Calculated properties

* ZrWMoO8 (zirconium tungsten molybdate) (P3m1): r2SCAN+rVV10 (remark: has imaginary modes; without LO-TO splitting) highest zone-center phonon frequency 1039 cm⁻¹
* Li3SrMnN3 (R-3): r²SCAN (remark: without LO-TO splitting) highest zone-center phonon frequency 797 cm⁻¹
* Ca2BaAs2 (P-3m1): r2SCAN+rVV10 (remark: without LO-TO splitting) highest zone-center phonon frequency 211 cm⁻¹
* K7TaS6O24 (R-3): r²SCAN (remark: without LO-TO splitting) highest zone-center phonon frequency 1260 cm⁻¹
* Nb5B6 (Cmmm): r²SCAN (remark: without LO-TO splitting) highest zone-center phonon frequency 752 cm⁻¹
* ordered ZnSe0.875S0.125 (F-43m): r²SCAN (remark: without LO-TO splitting) highest zone-center phonon frequency 278 cm⁻¹
* Zr3Cu (P4/mmm): r²SCAN (remark: without LO-TO splitting) highest zone-center phonon frequency 193 cm⁻¹
* ZnBaCl4 (Pnna): r2SCAN+rVV10 (remark: without LO-TO splitting) highest zone-center phonon frequency 307 cm⁻¹